First-principles data

MnFe3 in No. 166 by LAK => density of states within about 0.2 eV of the Fermi level 0.634 states/eV per atom, mean Fermi velocity 4.211 10⁵ m/s, spin polarisation near the Fermi level -35.63 %, largest spin moment on one atom 3.136 μB
Ca2MgRhO6 in No. 148 by DFT (PBEsol) => density of states within about 0.2 eV of the Fermi level 0.496 states/eV per atom, spin polarisation near the Fermi level 3.24 %, largest spin moment on one atom 1.062 μB